Simulation summary

BuSH adsorbed on TiN(111), with a full layer of O in the places of the next N, coverage 1.08 per nm², intact
functional: r2SCAN+rVV10
remark: an idealized termination
d_min(S_ads-Ti_surf): 2.68 angstrom

H2S adsorbed on bare C54-TiSi2(001), coverage 0.64 per nm², intact
functional: r2SCAN+rVV10
remark: the thin slab distorts; the surface is metastable, as it has a lower form; at best metastable, as a reacted form is lower in r2SCAN+rVV10
d_min(S_ads-Ti_surf): 2.60 angstrom
largest adsorption-induced change in S-H bond length: 0.009 angstrom